First-principles data

InGaZnO₄ in a low-density amorphous state at 4.75 g/cm³, In atom (with a share of the trapped electrons; neighbours O at 2.13, 2.20, 2.25 and 2.26 Å; nearest metal Zn at 2.61 Å; 2.6 Å from the defect) at interstitial H (charge -1; as a hydroxyl; nearest metals Zn at 2.3 Å, Ga at 2.3 Å, In at 2.6 Å, In at 2.8 Å and In at 2.8 Å) by LAK ΔSCF on r2SCAN geometries (remark: not checked against measurements; a learned potential made the glass; it may ionize in a larger cell; metals trap two of the electrons, and in HSE06 such forms are almost never as stable as charge +1; includes a lasting rearrangement of the glass; without the cell's charged background, about 0.2 eV higher per unit of positive charge) → indium 3d core-level binding energy minus its mean value in the film without defects -0.77 eV